Task: estimate the r²SCAN ΔSCF on r²SCAN+rVV10 geometries result for a surface Pt atom (bonded to 9 Pt, and to Cl of the adsorbate; level with the adsorbate-free surface's top heavy atom) beside reacted SiHCl3 (split into Cl3Si (on Pt) and H (on Pt)) on Pt(111) (clean surface) (coverage 0.94 per nm²) (remark: its lab check passed, but had no case like this; other products may be lower).
Answer: E_B(Pt 4f7/2) (E_F = 0, calibrated to one experimental line) 70.86 eV, Pt 4f7/2 chemical shift referenced to the substrate's own Pt 4f7/2 line -0.20 eV, Pt 4f7/2 BE shift from the substrate line (initial-state part only) -0.26 eV and final-state (screening) contribution to the Pt 4f7/2 binding energy shift from the substrate line 0.06 eV